Calculated properties

amorphous indium-gallium oxide (2:1 In:Ga), O atom (bonded to 3 In; 3.43 Å from the defect) at an O vacancy (charge 0; the missing O was bonded to 4 In; nearest metals In at 1.7 Å, In at 1.9 Å, In at 2.3 Å, In at 2.4 Å and Ga at 3.5 Å) by r2SCAN meta-GGA (remark: such values missed their lab check; a learned potential made the glass; it may ionize in a larger cell) => C_Q (e²qQ/h) of ¹⁷O 2.67 MHz, electric field gradient asymmetry parameter 0.81